Q: What does r2SCAN+rVV10 give for Y2SnTe4 in C2/m, monoclinic (at 300 K)?
A: The 50% thermal conductivity accumulation frequency at 100 nm grain size is 36 1/cm and the 90% thermal conductivity accumulation frequency at 100 nm grain size is 101 1/cm.

Q: What does HSE06 + SOC give for hole carriers in SnTaO3 in C2, monoclinic?
A: The Seebeck coefficient (1e+18 cm⁻³ doping, 300 K) is 29 μV/K, the Seebeck coefficient (1e+19 cm⁻³ doping, 300 K) is 145 μV/K, the Seebeck coefficient (1e+20 cm⁻³ doping, 300 K) is 51 μV/K and the Seebeck coefficient (1e+21 cm⁻³ doping, 300 K) is 21 μV/K.